amorphous SiO2 with 4.1 OH per nm², band of the wag of CH2 bonded to C and Si (one mode per cell) at the reacting site after the step O-H* + O-Si(nPr)Cl2* → (O)2Si(nPr)Cl* + HCl (earlier: Si(nPr)Cl3 binds at O-H and loses Cl as HCl), 1.5 nm² cell / PBEsol (remark: not checked against measurements; one small patch, and a learned potential made the glass; the product may have lower forms) / I_IR per cell (E ⊥ surface): 11 km/mol
Si(110) surface with all other sites capped by H, band of the antisymmetric Ge-H stretch of GeH3 bonded to Ge (2 modes per cell) at the reacting site after the step GeH4(g) → GeH3* + H* (at two bonded surface atoms (bare Ge and bare Ge)), 1.3 nm² cell / PBEsol (remark: not checked against measurements; the product may have lower forms; rough, from few k-points) / IR intensity per cell summed over both in-plane directions: 420 km/mol